formula & functional & distance to the nearest Co atom (at its lowest site) [Å] & height above the clean surface's outermost atom (at its lowest site) [Å] & Bader charge (at its lowest site) [e] & magnitude of its Hirshfeld spin moment (at its lowest site) [μB] & energy in the hcp hollow less that in the fcc hollow [eV] \\
\hline
single Nb adatom on the Co(0001) surface & RPBE & 2.27 & 1.70 & 0.70 & 0.96 & -0.254 \\